Relaxed structures from a DFT study of CH2OH adsorbed on Ru(10-15) precovered with 1.2 chd per nm²

They can include metastable forms and reference structures, such as a clean host or a free molecule. Learned potentials proposed many of the starting structures, and made any amorphous part.

A slab (C13H19ORu100), relaxed in rev-vdW-DF2 with the first 50 atoms held:
133
Lattice="14.2115 0 0 -6.4626 11.9131 0 0 0 25" pbc="T T F"
Ru 7.378 0.919 6
Ru 6.086 3.301 6
Ru 4.793 5.684 6
Ru 3.501 8.067 6
Ru 2.208 10.449 6
Ru 0.273 0.148 6.134
Ru -1.02 2.53 6.134
Ru -2.312 4.913 6.134
Ru -3.605 7.296 6.134
Ru -4.897 9.678 6.134
Ru 4.793 1.058 6.803
Ru 3.501 3.441 6.803
Ru 2.208 5.824 6.803
Ru 0.916 8.206 6.803
Ru -0.377 10.589 6.803
Ru 11.899 0.287 6.937
Ru 10.607 2.67 6.937
Ru 9.314 5.053 6.937
Ru 8.022 7.435 6.937
Ru 6.729 9.818 6.937
Ru 2.208 1.198 7.607
Ru 0.916 3.581 7.607
Ru -0.377 5.963 7.607
Ru -1.669 8.346 7.607
Ru -2.962 10.729 7.607
Ru 9.314 0.427 7.741
Ru 8.022 2.81 7.741
Ru 6.729 5.192 7.741
Ru 5.437 7.575 7.741
Ru 4.144 9.957 7.741
Ru -0.377 1.338 8.411
Ru -1.669 3.72 8.411
Ru -2.962 6.103 8.411
Ru -4.254 8.485 8.411
Ru -5.547 10.868 8.411
Ru 6.729 0.567 8.544
Ru 5.437 2.949 8.544
Ru 4.144 5.332 8.544
Ru 2.852 7.714 8.544
Ru 1.559 10.097 8.544
Ru 11.25 1.477 9.214
Ru 9.957 3.86 9.214
Ru 8.665 6.242 9.214
Ru 7.372 8.625 9.214
Ru 6.08 11.008 9.214
Ru 4.144 0.706 9.348
Ru 2.852 3.089 9.348
Ru 1.559 5.471 9.348
Ru 0.267 7.854 9.348
Ru -1.026 10.237 9.348
Ru 8.671 1.617 10.012
Ru 7.378 4.005 10.009
Ru 6.085 6.385 10.008
Ru 4.794 8.769 10.006
Ru 3.503 11.153 10.015
Ru 1.569 0.85 10.114
Ru 0.282 3.233 10.12
Ru -1.017 5.613 10.126
Ru -2.312 7.999 10.131
Ru -3.602 10.373 10.122
Ru 6.082 1.755 10.793
Ru 4.791 4.14 10.798
Ru 3.5 6.523 10.792
Ru 2.213 8.904 10.798
Ru 0.902 11.278 10.81
Ru 13.178 0.979 10.946
Ru 11.883 3.364 10.941
Ru 10.588 5.753 10.922
Ru 8.012 10.507 10.949
Ru 9.295 8.126 10.957
Ru 3.478 1.887 11.65
Ru 0.892 6.65 11.645
Ru -0.409 9.037 11.634
Ru -1.692 11.418 11.637
Ru 10.583 1.113 11.729
Ru 9.282 3.503 11.714
Ru 2.185 4.271 11.651
Ru 7.998 5.88 11.712
Ru 6.706 8.264 11.709
Ru 5.412 10.649 11.718
Ru 0.894 2.036 12.321
Ru -0.388 4.384 12.327
Ru -1.687 6.775 12.335
Ru -2.997 9.184 12.333
Ru -4.259 11.561 12.314
Ru 7.965 1.225 12.477
Ru 6.677 3.614 12.474
Ru 5.384 5.999 12.473
Ru 4.096 8.386 12.478
Ru 2.838 10.777 12.465
Ru 12.6 2.198 13.088
Ru 11.272 4.537 13.107
Ru 7.448 11.777 13.143
Ru 5.484 1.446 13.232
Ru 4.191 3.817 13.236
Ru 2.902 6.199 13.232
Ru 10.024 6.927 13.158
Ru 8.697 9.373 13.164
Ru 1.607 8.547 13.26
Ru 0.314 11.004 13.305
H 5.889 9.005 14.392
H -1.406 6.955 14.532
H -1.054 9.21 14.604
C 0.795 9.765 14.974
H 9.564 3.719 15.075
C 10.303 4.525 15.066
C 11.695 4.252 15.242
C 9.827 5.892 15.156
H 1.231 8.705 15.179
C 7.895 9.099 15.206
O -0.607 9.82 15.242
C -5.909 11.563 15.2
C 6.897 11.811 15.24
H 8.757 6.035 15.343
C -3.479 6.986 15.262
C 6.394 9.293 15.337
C -5.416 10.196 15.262
H 1.268 0.458 15.376
H 4.94 10.906 15.364
H 13.062 0.913 15.541
H 11.959 3.214 15.497
C -1.992 6.734 15.468
H 8.266 8.132 15.551
H -4.375 10.049 15.564
H -0.582 5.104 15.712
H -3.861 7.913 15.695
H 1.297 10.421 15.699
C 5.966 10.719 15.722
C -1.65 5.303 15.9
H 6.013 8.579 16.088
H -1.594 7.454 16.204
H 5.934 10.797 16.827
H -1.801 5.221 16.995

A slab (C13H19ORu100), relaxed in rev-vdW-DF2 with the first 50 atoms held:
133
Lattice="14.2115 0 0 -6.4626 11.9131 0 0 0 25" pbc="T T F"
Ru 7.378 0.919 6
Ru 6.086 3.301 6
Ru 4.793 5.684 6
Ru 3.501 8.067 6
Ru 2.208 10.449 6
Ru 0.273 0.148 6.134
Ru -1.02 2.53 6.134
Ru -2.312 4.913 6.134
Ru -3.605 7.296 6.134
Ru -4.897 9.678 6.134
Ru 4.793 1.058 6.803
Ru 3.501 3.441 6.803
Ru 2.208 5.824 6.803
Ru 0.916 8.206 6.803
Ru -0.377 10.589 6.803
Ru 11.899 0.287 6.937
Ru 10.607 2.67 6.937
Ru 9.314 5.053 6.937
Ru 8.022 7.435 6.937
Ru 6.729 9.818 6.937
Ru 2.208 1.198 7.607
Ru 0.916 3.581 7.607
Ru -0.377 5.963 7.607
Ru -1.669 8.346 7.607
Ru -2.962 10.729 7.607
Ru 9.314 0.427 7.741
Ru 8.022 2.81 7.741
Ru 6.729 5.192 7.741
Ru 5.437 7.575 7.741
Ru 4.144 9.957 7.741
Ru -0.377 1.338 8.411
Ru -1.669 3.72 8.411
Ru -2.962 6.103 8.411
Ru -4.254 8.485 8.411
Ru -5.547 10.868 8.411
Ru 6.729 0.567 8.544
Ru 5.437 2.949 8.544
Ru 4.144 5.332 8.544
Ru 2.852 7.714 8.544
Ru 1.559 10.097 8.544
Ru 11.25 1.477 9.214
Ru 9.957 3.86 9.214
Ru 8.665 6.242 9.214
Ru 7.372 8.625 9.214
Ru 6.08 11.008 9.214
Ru 4.144 0.706 9.348
Ru 2.852 3.089 9.348
Ru 1.559 5.471 9.348
Ru 0.267 7.854 9.348
Ru -1.026 10.237 9.348
Ru 8.677 1.619 10.011
Ru 7.376 3.999 10.011
Ru 6.083 6.384 10.019
Ru 4.788 8.771 10.013
Ru 3.498 11.154 10.01
Ru 1.565 0.85 10.11
Ru 0.275 3.235 10.118
Ru -1.02 5.615 10.117
Ru -2.313 8.001 10.124
Ru -3.597 10.377 10.121
Ru 6.075 1.761 10.788
Ru 4.773 4.14 10.809
Ru 3.5 6.522 10.792
Ru 2.2 8.909 10.791
Ru 0.912 11.289 10.794
Ru 13.174 0.973 10.949
Ru 11.89 3.365 10.938
Ru 10.596 5.752 10.942
Ru 8.004 10.514 10.94
Ru 9.303 8.137 10.959
Ru 3.461 1.896 11.621
Ru 2.182 4.254 11.626
Ru 0.893 6.654 11.638
Ru 10.594 1.119 11.731
Ru 9.289 3.494 11.72
Ru 7.994 5.876 11.708
Ru 6.707 8.261 11.711
Ru -0.399 9.034 11.651
Ru 5.42 10.649 11.727
Ru -1.698 11.42 11.655
Ru 0.868 2.028 12.337
Ru -0.393 4.402 12.325
Ru -1.678 6.811 12.32
Ru -3.008 9.176 12.347
Ru -4.288 11.551 12.329
Ru 7.961 1.244 12.473
Ru 6.722 3.624 12.459
Ru 5.418 6.059 12.462
Ru 4.098 8.386 12.48
Ru 2.797 10.771 12.474
Ru 12.571 2.209 13.093
Ru 11.334 4.586 13.136
Ru 8.687 9.37 13.119
Ru 7.479 11.719 13.122
Ru 5.474 1.406 13.23
Ru 10.012 6.95 13.159
Ru 1.605 8.584 13.228
Ru 0.312 10.962 13.229
Ru 2.833 6.223 13.254
Ru 4.264 3.823 13.412
H 6.591 8.84 14.42
H 8.072 4.99 14.461
H 1.98 1.999 14.821
O 7.317 9.356 14.864
C 6.887 10.764 14.889
C 4.065 2.406 15.147
C 3.154 4.976 15.094
H 5.802 10.803 15.065
H 4.447 1.359 15.212
H 1.17 4.13 15.205
C 10.992 4.115 15.227
C -2.59 5.395 15.198
C 9.39 6.529 15.225
H 9.103 3.075 15.303
H 2.836 6.063 15.258
C -3.404 6.601 15.252
C 4.558 4.771 15.385
C 8.657 5.205 15.38
H -1.518 5.495 15.388
H 11.631 3.267 15.518
C 5.015 3.434 15.468
H 5.24 5.612 15.528
H -2.91 7.538 15.523
C 2.609 2.53 15.561
H 8.843 7.416 15.559
H 6.065 3.21 15.667
C 2.149 3.998 15.694
C 9.558 3.998 15.703
H 7.444 11.226 15.719
H 7.907 5.322 16.184
H 2.462 1.999 16.521
H 9.605 3.873 16.803
H 2.017 4.256 16.761

A slab (C13H19ORu100), relaxed in rev-vdW-DF2 with the first 50 atoms held:
133
Lattice="14.2115 0 0 -6.4626 11.9131 0 0 0 25" pbc="T T F"
Ru 7.378 0.919 6
Ru 6.086 3.301 6
Ru 4.793 5.684 6
Ru 3.501 8.067 6
Ru 2.208 10.449 6
Ru 0.273 0.148 6.134
Ru -1.02 2.53 6.134
Ru -2.312 4.913 6.134
Ru -3.605 7.296 6.134
Ru -4.897 9.678 6.134
Ru 4.793 1.058 6.803
Ru 3.501 3.441 6.803
Ru 2.208 5.824 6.803
Ru 0.916 8.206 6.803
Ru -0.377 10.589 6.803
Ru 11.899 0.287 6.937
Ru 10.607 2.67 6.937
Ru 9.314 5.053 6.937
Ru 8.022 7.435 6.937
Ru 6.729 9.818 6.937
Ru 2.208 1.198 7.607
Ru 0.916 3.581 7.607
Ru -0.377 5.963 7.607
Ru -1.669 8.346 7.607
Ru -2.962 10.729 7.607
Ru 9.314 0.427 7.741
Ru 8.022 2.81 7.741
Ru 6.729 5.192 7.741
Ru 5.437 7.575 7.741
Ru 4.144 9.957 7.741
Ru -0.377 1.338 8.411
Ru -1.669 3.72 8.411
Ru -2.962 6.103 8.411
Ru -4.254 8.485 8.411
Ru -5.547 10.868 8.411
Ru 6.729 0.567 8.544
Ru 5.437 2.949 8.544
Ru 4.144 5.332 8.544
Ru 2.852 7.714 8.544
Ru 1.559 10.097 8.544
Ru 11.25 1.477 9.214
Ru 9.957 3.86 9.214
Ru 8.665 6.242 9.214
Ru 7.372 8.625 9.214
Ru 6.08 11.008 9.214
Ru 4.144 0.706 9.348
Ru 2.852 3.089 9.348
Ru 1.559 5.471 9.348
Ru 0.267 7.854 9.348
Ru -1.026 10.237 9.348
Ru 8.673 1.622 10.011
Ru 7.378 3.999 10.016
Ru 6.085 6.388 10.013
Ru 4.79 8.771 10.007
Ru 3.502 11.152 10.005
Ru 1.57 0.846 10.126
Ru 0.274 3.234 10.11
Ru -1.011 5.618 10.121
Ru -2.305 8 10.128
Ru -3.606 10.383 10.123
Ru 6.072 1.758 10.798
Ru 4.794 4.15 10.791
Ru 3.498 6.524 10.793
Ru 2.205 8.908 10.797
Ru 0.909 11.292 10.796
Ru 11.887 3.363 10.944
Ru 10.586 5.746 10.942
Ru 9.294 8.134 10.924
Ru 13.18 0.979 10.951
Ru 7.998 10.515 10.957
Ru 3.484 1.884 11.616
Ru 2.188 4.272 11.639
Ru 10.579 1.119 11.717
Ru 9.287 3.497 11.731
Ru 7.985 5.883 11.72
Ru 0.895 6.646 11.653
Ru 6.704 8.26 11.715
Ru -0.398 9.035 11.653
Ru 5.417 10.647 11.711
Ru -1.7 11.416 11.65
Ru 0.92 2.038 12.311
Ru -0.403 4.42 12.323
Ru -1.683 6.767 12.324
Ru -2.985 9.157 12.335
Ru -4.295 11.578 12.33
Ru 7.954 1.249 12.481
Ru 6.694 3.641 12.47
Ru 5.385 6.007 12.477
Ru 4.09 8.385 12.473
Ru 2.796 10.774 12.474
Ru 12.611 2.246 13.136
Ru 11.305 4.577 13.086
Ru 9.99 6.939 13.117
Ru 8.728 9.328 13.148
Ru 2.903 6.201 13.235
Ru 1.607 8.579 13.234
Ru 0.321 10.968 13.233
Ru 7.41 11.774 13.171
Ru 5.5 1.39 13.3
Ru 4.154 3.819 13.263
H -2.652 9.546 14.34
H 4.607 11.354 14.38
H 2.938 1.504 14.598
C 4.61 2.424 14.954
H 4.295 3.555 15.135
C 9.118 7.072 15.136
C -0.839 2.12 15.211
C 11.957 2.31 15.205
H 8.396 6.255 15.224
C -3.691 6.831 15.245
C 8.622 8.433 15.197
C -4.695 9.545 15.196
C 6.597 11.55 15.215
C -0.3 0.771 15.273
H 10.034 1.328 15.277
O 3.58 1.543 15.348
C -3.197 9.33 15.314
C 5.087 11.686 15.324
H -0.161 2.953 15.412
H 11.606 3.316 15.485
H 10.822 5.815 15.536
H -1.745 7.736 15.545
H 7.566 8.571 15.453
H 0.741 0.662 15.591
H -5.064 10.487 15.605
H 7.004 10.607 15.584
C 11.054 1.187 15.671
H 5.437 2.328 15.68
C -2.802 7.929 15.79
H -2.762 10.103 15.972
H 4.727 10.973 16.087
H 10.98 1.281 16.773
H -2.883 7.903 16.896

A slab (C13H19ORu100), relaxed in rev-vdW-DF2 with the first 50 atoms held:
133
Lattice="14.2115 0 0 -6.4626 11.9131 0 0 0 25" pbc="T T F"
Ru 7.378 0.919 6
Ru 6.086 3.301 6
Ru 4.793 5.684 6
Ru 3.501 8.067 6
Ru 2.208 10.449 6
Ru 0.273 0.148 6.134
Ru -1.02 2.53 6.134
Ru -2.312 4.913 6.134
Ru -3.605 7.296 6.134
Ru -4.897 9.678 6.134
Ru 4.793 1.058 6.803
Ru 3.501 3.441 6.803
Ru 2.208 5.824 6.803
Ru 0.916 8.206 6.803
Ru -0.377 10.589 6.803
Ru 11.899 0.287 6.937
Ru 10.607 2.67 6.937
Ru 9.314 5.053 6.937
Ru 8.022 7.435 6.937
Ru 6.729 9.818 6.937
Ru 2.208 1.198 7.607
Ru 0.916 3.581 7.607
Ru -0.377 5.963 7.607
Ru -1.669 8.346 7.607
Ru -2.962 10.729 7.607
Ru 9.314 0.427 7.741
Ru 8.022 2.81 7.741
Ru 6.729 5.192 7.741
Ru 5.437 7.575 7.741
Ru 4.144 9.957 7.741
Ru -0.377 1.338 8.411
Ru -1.669 3.72 8.411
Ru -2.962 6.103 8.411
Ru -4.254 8.485 8.411
Ru -5.547 10.868 8.411
Ru 6.729 0.567 8.544
Ru 5.437 2.949 8.544
Ru 4.144 5.332 8.544
Ru 2.852 7.714 8.544
Ru 1.559 10.097 8.544
Ru 11.25 1.477 9.214
Ru 9.957 3.86 9.214
Ru 8.665 6.242 9.214
Ru 7.372 8.625 9.214
Ru 6.08 11.008 9.214
Ru 4.144 0.706 9.348
Ru 2.852 3.089 9.348
Ru 1.559 5.471 9.348
Ru 0.267 7.854 9.348
Ru -1.026 10.237 9.348
Ru 8.669 1.621 10.011
Ru 7.375 4.005 10.007
Ru 6.087 6.388 10.006
Ru 4.796 8.77 10.014
Ru 3.498 11.145 10.019
Ru 1.574 0.852 10.121
Ru 0.278 3.233 10.128
Ru -1.018 5.618 10.128
Ru -2.303 7.994 10.129
Ru -3.6 10.384 10.111
Ru 6.088 1.754 10.797
Ru 4.79 4.142 10.794
Ru 3.494 6.523 10.797
Ru 2.196 8.907 10.801
Ru 0.905 11.291 10.76
Ru 13.166 0.979 10.944
Ru 11.879 3.368 10.924
Ru 8.007 10.509 10.946
Ru 10.582 5.746 10.956
Ru 9.303 8.127 10.952
Ru -0.39 9.044 11.634
Ru 10.568 1.118 11.718
Ru 3.477 1.883 11.651
Ru 9.285 3.496 11.714
Ru 2.185 4.268 11.654
Ru 8.004 5.881 11.71
Ru 0.883 6.659 11.661
Ru 6.707 8.264 11.715
Ru 5.402 10.643 11.734
Ru -1.674 11.417 11.665
Ru 0.899 2.001 12.324
Ru -0.4 4.394 12.334
Ru -1.717 6.807 12.335
Ru -2.955 9.177 12.31
Ru -4.282 11.569 12.322
Ru 7.961 1.217 12.489
Ru 6.679 3.622 12.471
Ru 5.38 6.009 12.473
Ru 4.071 8.393 12.476
Ru 2.781 10.77 12.479
Ru 12.572 2.171 13.117
Ru 8.733 9.391 13.137
Ru 7.427 11.723 13.087
Ru 5.48 1.454 13.239
Ru 4.192 3.816 13.229
Ru 11.311 4.556 13.15
Ru 2.912 6.187 13.234
Ru 9.999 7.009 13.173
Ru 1.628 8.575 13.279
Ru 0.26 10.98 13.322
H -0.082 4.752 14.375
H 7.215 6.575 14.389
H -0.473 8.121 14.57
C 11.686 2.275 15.126
O 0.281 8.544 15.055
C -0.021 9.981 15.135
H 10.964 1.457 15.201
C 13.088 2.034 15.247
C 11.188 3.636 15.191
C -2.13 4.747 15.21
C 9.202 6.798 15.222
C -4.73 9.288 15.21
C 8.063 9.456 15.202
C -0.632 4.533 15.342
C 7.69 6.914 15.333
C -4.175 7.945 15.27
H 6.154 8.448 15.281
H 10.129 3.772 15.433
H -4.065 10.131 15.413
H -1.074 10.107 15.441
H 13.385 1.015 15.532
H 7.695 10.457 15.478
H 0.818 2.937 15.572
H -2.507 5.684 15.626
H 9.622 5.864 15.6
H -3.128 7.847 15.577
C 7.176 8.323 15.675
C -0.241 3.127 15.81
H 0.656 10.382 15.903
H -0.203 5.295 16.017
H 7.34 6.199 16.097
H 7.103 8.421 16.776
H -0.331 3.09 16.915
